First-principles data

CsAuTe [#63] | r2SCAN+rVV10 | mean electron mass: 0.47 electron masses
KRbSrZn₂Se₄ [#8] | optB88-vdW | mean electron mass: 0.21 electron masses
Ca₂SnS₃ [#71] | rev-vdW-DF2 (remark: doubtful: the cell's symmetry or starting geometry may have kept it from a lower structure) | mean electron mass: 0.22 electron masses
Zn₂Sn₂As₃Sb [#5] | HSE06 hybrid DFT | mean electron mass: 0.03 electron masses
LaAlTa₂O₈ [#44] | r2SCAN meta-GGA | mean electron mass: 1.27 electron masses
ScInN₂ [#129] | DFT (PBEsol) | mean electron mass: 0.29 electron masses
La₄Lu₂O₉ [#156] | HSE06 hybrid DFT | mean electron mass: 1.71 electron masses
CdAgCl₃ [#162] | DFT (PBEsol) | mean electron mass: 0.31 electron masses
Rb₃K₃Te₂F₂ [#69] | TASK | mean electron mass: 0.46 electron masses
PdAs2 [C2/c] | r2SCAN meta-GGA | mean electron mass: 0.14 electron masses
LuSi2NbO8 [I-4m2] | r2SCAN meta-GGA (remark: doubtful: two programs disagree under PBEsol) | mean electron mass: 2.34 electron masses
MgBeHg2S4 [I-42m] | TASK | mean electron mass: 0.23 electron masses
Zn₂Al₂Se₅ [#164] | SCAN | mean electron mass: 0.31 electron masses
Fr2ZnTe2 [Ibam] | r2SCAN meta-GGA | mean electron mass: 0.21 electron masses
MgCd3Se2Te2 [Cmm2] | GLLB-SC | mean electron mass: 0.13 electron masses
Ca4BiSeSI [I-4m2] | DFT (PBEsol) | mean electron mass: 0.29 electron masses
Cu₂Ga₂Se₃S [#5] | DFT (PBEsol) | mean electron mass: 0.05 electron masses
K₂GaAlO₄ [#10] | r2SCAN+rVV10 | mean electron mass: 0.38 electron masses
HfPt₂Se₅Te [#8] | DFT-LDA (remark: doubtful) | mean electron mass: 0.82 electron masses
KLi₂Ag₂NBr₂ [#166] | r2SCAN meta-GGA | mean electron mass: 0.30 electron masses
RbNaO [R-3m] | r2SCAN meta-GGA | mean electron mass: 0.40 electron masses
Rb2Ca2SbBi [P4mm] | rev-vdW-DF2 | mean electron mass: 0.18 electron masses
Cd₃ZnSeTe₃ [#8] | DFT (PBEsol) | mean electron mass: 0.05 electron masses
PbMg₄S₃Se₂ [#12] | r2SCAN meta-GGA | mean electron mass: 0.51 electron masses
H₂InI₂Br₃ [#1] | HSE06+D3(BJ) | mean electron mass: 0.66 electron masses
Cs₄Li₄Te₃Se [#107] | DFT (PBEsol) (remark: doubtful) | mean electron mass: 0.72 electron masses
K2AcSbSe4 [P2/m] | BLYP | mean electron mass: 0.30 electron masses
ZnAl2TiO6 [R3] | DFT (PBEsol) (remark: doubtful) | mean electron mass: 2.86 electron masses
HfPdPb [#216] | OFR2 | mean electron mass: 0.52 electron masses
CsRbHOI [#8] | DFT-LDA | mean electron mass: 0.35 electron masses
ScInAl₂N₄ [#115] | r2SCAN meta-GGA | mean electron mass: 0.29 electron masses
Li₂BaTiO₄ [#121] | DFT (PBEsol) | mean electron mass: 1.56 electron masses